HSE06 on r2SCAN geometries gives B-site Fe at the 30° As-core Shockley partial in BAs (#216) (Burgers vector 1/6⟨112⟩, line along ⟨110⟩, glide plane (111), core structure: glide set, with its core atoms paired along the line, one defect per 13.5 Å of line) (remark: the same calculation in r2SCAN missed its lab check in Si; the core shifts or is rebuilt, so it depends on the defects' spacing) a binding energy to the dislocation (positive if they attract, charge 0) of 1.27 eV.

DFT-PBEsol predicts that indium diffusion along the coincidence-site-lattice interface between iridium (111) and titanium-terminated TiN(111) (coincidence-site match of 16:13 surface cells, θ = 13.9°, TiN strain 0.8%, 0.8%) (remark: the same calculation in r2SCAN missed its lab check; an idealized interface; metastable, as the host can rebuild around the defect) has a segregation energy from its most stable site in bulk Ir (negative if bound) of -0.39 eV.

r2SCAN+rVV10 gives the band of the Si-N stretch of NH2 bonded to Si (mixed with the motion of the slab's own bonds; rock of NH2 bonded to Si; 5 modes per cell) at the reacting site after the step N-H* + HfI4 → N-HfI3* + HI on β-Si3N4(0001) with 6.0 NH2 and 6.0 NH per nm² (1.5 nm² cell) (remark: such values missed their lab check in r2SCAN+rVV10; the product may have lower forms) a harmonic wavenumber (intensity-weighted mean) of 857 cm-1 and a harmonic wavenumber with D in place of H of 799 cm-1.

r2SCAN+rVV10 predicts that polar orthorhombic (Pca21) ZrO2 with La on 6.25% of the cation sites and compensating vacancies on 1.56% of the O sites (clamped to the polar phase's (111) plane at 0% biaxial strain, in its own lowest orientation, one quasi-random Zr30La2O63 cell) (remark: not checked against measurements) has an energy relative to the polar Pca21 film of 0.0 meV per formula unit.

DFT (LDA) predicts that a bilayer of WSiGeN4 (N-Si-N-W-N-Ge-N from the bottom) on WSiGeN4 (N-Ge-N-W-N-Si-N from the bottom) in AbBcBbA CbBaBbC stacking (sites lettered from the bottom, anions in capitals) (remark: not checked against measurements) has an energy relative to AbBcBbA BaAcAaB stacking of 51.78 meV per unit cell, an interlayer spacing between the facing atomic planes of 3.195 Å, an interlayer shear mode of rigid layers of 5.0 cm-1 and an interlayer breathing mode of rigid layers of 18.6 cm-1.

r2SCAN+rVV10 predicts that single-layer MoS2 with 2.9 adsorbed H atoms per nm² (surface area of 1.40 nm² per cell) (remark: a rebuilt layer, which a real surface needn't reach) has a mean Bader charge before the modification (surface Mo bonded to 2 H of the added atoms) of 1.33 e, a mean Bader charge after the modification (surface Mo bonded to 2 H of the added atoms) of 1.34 e, a mean length of the intact back bonds to S before the modification (surface Mo bonded to 2 H of the added atoms) of 2.403 Å and a mean length of the intact back bonds to S after the modification (surface Mo bonded to 2 H of the added atoms) of 2.401 Å.

collision-limit rate theory on ωB97M-V//ωB97X-D3(BJ) gives the gas-phase proton-transfer reaction TiHF3 + H2 → TiH2F2 + HF (remark: this method missed its lab check on rates; no saddle was found, and the real rate may be far lower) a log10 of an upper bound on the reaction probability per collision (100 °C, high-pressure limit) of -27.3, a log10 of an upper bound on the reaction probability per collision (200 °C, high-pressure limit) of -21.4, a log10 of an upper bound on the reaction probability per collision (300 °C, high-pressure limit) of -17.5 and a log10 of an upper bound on the reaction probability per collision (400 °C, high-pressure limit) of -14.8.

DFT-r2SCAN predicts that an interstitial H atom adjacent to a Hf-on-Al substitution in θ-Al2O3 (#12) (charge 0, Cs symmetry, local vibrational mode: the 3rd highest of 3) has a share of the mode's kinetic energy (on the defect's H) of 0.97.

DFT-HSE06 predicts that a N-on-O substitution adjacent to a N-on-O substitution in baddeleyite (ZrO2) (charge -1, spin 1/2, on the O site with 4 Zr at a mean 2.21 Å and the O site with 4 Zr at a mean 2.21 Å, about Ci symmetry, nucleus: Zr with 6 O at 2.05 to 2.30 Å and 1 N at 2.18 Å, 2.18 Å from the atom with the most spin, mean of 2 alike) (remark: this charge is never the stable one) has a quadrupole coupling eQVzz/h of ⁹¹Zr of -22.3 MHz, a field-gradient asymmetry η of 0.61, a net spin on the atom (in its Voronoi cell) of 0.008 electrons, a net s spin on the atom (in its PAW sphere) of 0.002 electrons, a net p spin on the atom (in its PAW sphere) of 0.001 electrons and a net d spin on the atom (in its PAW sphere) of 0.003 electrons.

DFT-HSE06 gives an interstitial Ta atom in BiSbTe3 (#10) (alloy with an ordered atomic arrangement) (remark: this charge state isn't settled) a distance from the Ta atom to its nearest neighbour, Te (charge +5) of 2.63 Å, a distance from the Ta atom to its nearest neighbour, Te (charge +3) of 2.73 Å, a distance from the Ta atom to its nearest neighbour, Te (charge +2) of 2.79 Å, a distance from the Ta atom to its nearest neighbour, Sb (charge +1) of 2.76 Å and a distance from the Ta atom to its nearest neighbour, Te (charge -1) of 2.50 Å.

PBE0-D3(BJ)//ωB97X-D3(BJ) gives the exit-channel complex of the protolysis TiH2I2(g) + H2(g) → TiH3I(g) + HI(g) (spin singlet) (remark: not checked against measurements) an enthalpy at 298 K relative to the separated reactants of 143.9 kJ/mol.

one-shot HSE06 on r2SCAN+rVV10 orbitals and geometries gives the 8-cation-layer free-standing (100) slab of NaCl-type ZnO (Fm-3m) (cell: 2×2, cell area: 36 Å², H2O uptake: 4 per face per cell) (remark: the same calculation in r2SCAN+rVV10 missed its lab check) a surface energy (mean of both faces, relative to the crystal and free H2O at 0 K) of -0.4 J/m2 and an energy change from the bare film (per H2O taken up, negative if favorable) of -0.590 eV.

RPBE//r2SCAN+rVV10 predicts that the ligand transfer F* + Si(CH3)4 → CH3* + SiF(CH3)3, which hands CH3 to a top Ga atom (originally bonded to 3 N and 3 F) on GaN (0001) slab carrying 0.75 F per top Ga (surface area of 1.40 nm² per cell) (remark: r2SCAN+rVV10 missed its lab check on barriers; a higher saddle may lie on the way; a more strongly bound state lies off this path; other bonds change too; the polar slab has an unscreened field) has an overall barrier (largest rise from any state to a later one, desorption included) of 0.85 eV.

PW6B95-D3(BJ)//ωB97X-D3(BJ) gives the reactant complex of the gas-phase abstraction Rh(EtCp)(cod) + OH → Rh(cyclo[C(CH2CH2)CHCHCHCH])(cod) + H2O (doublet; cod: 1,5-cyclooctadiene) (remark: not checked against measurements) an enthalpy at 298 K relative to the separated reactants of -73.4 kJ/mol.

DFT-r2SCAN predicts that an In monovacancy adjacent to a F-on-O substitution in bixbyite In2O3 (#206) (In site with 6 O ligands, mean bond length 2.19 Å, net spin moment 1 μB when the charge is +1 and 0 μB when it is 0) (remark: one charge is never the lowest (negative U)) has a mass-weighted displacement ΔQ between the charge states (+1/0) of 3.34 amu^½ Å and a largest displacement of an atom between the charge states (+1/0) of 0.13 Å.

LAK on r2SCAN geometries predicts that β-Ga2O3 (C2/m) with V on 4.17% of the Ga sites (1.6×10²¹ cm⁻³) (periodic array of neutral dopants, site beside 6 O, at the undoped r2SCAN lattice, site symmetry m, no spin-orbit coupling) (remark: not checked against measurements) has a mean energy of the lowest minority-spin V d level in the conduction band (above the valence band edge) of 4.93 eV, a bottom of the lowest minority-spin V d level in the conduction band (above the valence band edge) of 4.75 eV, a top of the lowest minority-spin V d level in the conduction band (above the valence band edge) of 5.15 eV, a filling of the lowest minority-spin V d level in the conduction band of 0.0 % and a share on V of the lowest minority-spin V d level in the conduction band of 81 %.

DFT-r2SCAN gives an O atom (bonded to 4 In; 3.35 Å from the defect) at an O vacancy (charge +2; the missing O was bonded to 2 In and 1 Ga; nearest metals Ga at 2.1 Å, In at 2.5 Å, In at 2.7 Å, In at 3.1 Å and In at 3.2 Å) in amorphous indium-gallium oxide (3:1 In:Ga) (remark: such values missed their lab check; a learned potential made the glass; the sign means little, as η is near 1) a quadrupole coupling C_Q of ¹⁷O of -1.14 MHz and a field-gradient asymmetry η of 0.91.

HSE06 on r2SCAN geometries gives AlP (F-43m) with Mg on 1.56% of the Al sites (3.8×10²⁰ cm⁻³) (periodic array of neutral dopants, at the undoped r2SCAN lattice, no spin-orbit coupling) (remark: not checked against measurements; its carriers are neither clearly free nor bound; the valence band edge is ill-defined) a shift on doping of the lowest level into which the valence band edge splits of -0.226 eV, a spectral weight of the lowest level into which the valence band edge splits of 15 %, a shift on doping of the second-lowest level into which the valence band edge splits of 0.084 eV and a spectral weight of the second-lowest level into which the valence band edge splits of 84 %.

HSE06 on r2SCAN geometries gives an O atom (bonded to 1 In, 1 Ga and 2 Zn; 3.74 Å from the defect) at an O vacancy (charge +2; the missing O was bonded to 2 In and 2 Zn; nearest metals Zn at 1.8 Å, In at 2.3 Å, In at 2.3 Å, Zn at 2.8 Å and Ga at 3.3 Å) in amorphous In-Ga-Zn oxide (In:Ga:Zn = 1:1:2) (remark: such values missed their lab check; a learned potential made the glass; the sign means little, as η is near 1) a quadrupole coupling C_Q of ¹⁷O of 3.77 MHz.

HSE06 on r2SCAN geometries predicts that bulk ZnO (P63mc) in which titanium occupies 6.25% of the zinc positions (impurity density 2.6×10²¹ cm⁻³) (dopants neutral and periodically arranged, cell fixed at undoped r2SCAN, Wyckoff site symmetry m, no SOC) (remark: not checked against measurements; another form is close in energy, and other methods may prefer it) has a Fermi level above the conduction band edge of 1.762 eV.

HSE06 on r2SCAN+rVV10 geometries predicts that a heterobilayer of monolayer H-MoTe2 over a polar monolayer of CuGaP2Se6 (√3×√3 on 1×1 cells, rotated by 30°, the polar layer strained to fit, the polar layer's dipole away from H-MoTe2, which lies on its side without the Cu) (remark: not checked against measurements; the polarity is only the starting one, as the polar layer doesn't keep both) has a valence band offset (H-MoTe2's edge minus the polar layer's) of 0.326 eV, a valence band edge of H-MoTe2 relative to the vacuum below the polar layer of -5.179 eV, a conduction band offset (H-MoTe2's edge minus the polar layer's) of 0.261 eV and a conduction band edge of H-MoTe2 relative to the vacuum below the polar layer of -3.637 eV.

ωB97X-D3(BJ) gives the reactant complex of the gas-phase abstraction Rh(EtCp)(cod) + OH → Rh(cyclo[C(CHCH3)CHCHCHCH])(cod) + H2O (doublet; cod: 1,5-cyclooctadiene) a C-H distance (bond that the reaction breaks) of 1.10 Å, a C-H Mayer bond order (bond that the reaction breaks) of 0.92, a O-H distance (bond that the reaction forms) of 2.63 Å and a O-H Mayer bond order (bond that the reaction forms) of 0.00.

RPBE gives Al diffusion along the Σ7 (321)[-111] symmetric tilt grain boundary in bcc Mo (remark: the same calculation in r2SCAN missed its lab check) a migration barrier of the pair of substitutional Al and a vacancy on Mo sites (along [-111]) of 1.28 eV, a migration barrier of the pair of substitutional Al and a vacancy on Mo sites (along [1-45]) of 1.82 eV, a migration barrier of the Al interstitial or interstitialcy (along [-111]) of 0.34 eV and a migration barrier of the Al interstitial or interstitialcy (along [1-45]) of 3.01 eV.

DD-PBE0 on HSE06 geometries predicts that a Mg-on-Si substitution adjacent to a B-on-C substitution in 4H-SiC (4H polytype, charge 0, spin 1/2, on the hexagonal site of Si and the quasi-cubic site of C, about C1 symmetry, nucleus: Si with 4 C at 1.86 to 1.88 Å, 1.86 Å from the atom with the most spin) (remark: this charge is never the stable one; the isotropic part lacks core polarization) has an isotropic ²⁹Si hyperfine coupling a of 20.7 MHz and an axial ²⁹Si hyperfine coupling b (A∥ = a + 2b) of 0.42 MHz.